[PBEsol] orthorhombic BiLiO6Te (Imma): formation energy per atom = -1.05 eV/atom
[PBE] V5BSi3 (P63/mcm): formation energy per atom = -0.64 eV/atom
[LDA] monoclinic InSbSeTe2 (C2/m): formation energy per atom = -0.25 eV/atom
[PBEsol] Ni2SO (P4/mmm) (remark: doubtful): formation energy per atom = -0.27 eV/atom
[PBE+D3(BJ)] hexagonal NbSeTe (P-6m2), P-6m2 ordering, 35% unlike pairs: formation energy per atom = -0.63 eV/atom
[PBEsol] Li6AsO5Cl (F-43m): formation energy per atom = -1.93 eV/atom
[PBE+U] monoclinic NiO7P2Rb2 (Cm): formation energy per atom = -2.43 eV/atom
[rVV10] hexagonal NbS4W (P-6m2): formation energy per atom = -1.02 eV/atom